Computed values

1. Cu2HgSnS4 (space group I-42m): DFT-r2SCAN volume-normalised absorption cross-section of a small spherical particle in water over 400–700 nm 9.6 μm²/μm³, volume-normalised absorption cross-section of a small spherical particle in water over 700–1350 nm 3.5 μm²/μm³
2. Mg5PdCu4 (space group P4/mmm): DFT-r2SCAN volume-normalised absorption cross-section of a small spherical particle in water over 400–700 nm 17 μm²/μm³, volume-normalised absorption cross-section of a small spherical particle in water over 700–1350 nm 2.3 μm²/μm³
3. LaPt4Al6 (space group P-6m2): DFT-r2SCAN volume-normalised absorption cross-section of a small spherical particle in water over 400–700 nm 20 μm²/μm³, volume-normalised absorption cross-section of a small spherical particle in water over 700–1350 nm 5.3 μm²/μm³
4. LaPt4Si12 (space group Im-3): DFT-r2SCAN volume-normalised absorption cross-section of a small spherical particle in water over 400–700 nm 14 μm²/μm³, volume-normalised absorption cross-section of a small spherical particle in water over 700–1350 nm 7.0 μm²/μm³
5. Pt3As2 (space group C2/c): DFT-r2SCAN volume-normalised absorption cross-section of a small spherical particle in water over 400–700 nm 14 μm²/μm³, volume-normalised absorption cross-section of a small spherical particle in water over 700–1350 nm 4.4 μm²/μm³
6. ScRh4Sn6 (space group I-42m): DFT-r2SCAN volume-normalised absorption cross-section of a small spherical particle in water over 400–700 nm 11 μm²/μm³, volume-normalised absorption cross-section of a small spherical particle in water over 700–1350 nm 5.5 μm²/μm³
7. La2SnBi6 (space group C2/m): r2SCAN+rVV10 volume-normalised absorption cross-section of a small spherical particle in water over 400–700 nm 13 μm²/μm³, volume-normalised absorption cross-section of a small spherical particle in water over 700–1350 nm 3.9 μm²/μm³
8. BaLa4Ag5 (space group P4/mmm): DFT-r2SCAN volume-normalised absorption cross-section of a small spherical particle in water over 400–700 nm 28 μm²/μm³, volume-normalised absorption cross-section of a small spherical particle in water over 700–1350 nm 9.1 μm²/μm³